With r2SCAN+rVV10, we obtain for tin substituting for bismuth (Sn_Bi) in sodium bismuth titanate (space group P4mm, no. 99) (1-in-4 replacement) a net spin moment of the cell of 1 μB and a largest spin moment on one atom of 0.203 μB.
With PBEsol+DMFT, we obtain for a neutral strontium vacancy (V_Sr) (site 2 of 2) in Sr₃MnN₃ (space group Cmcm, no. 63) (28-atom supercell) a largest lasting moment of a d shell in the paramagnet of 1.828 μB and a largest instantaneous moment of a d shell of 2.346 μB.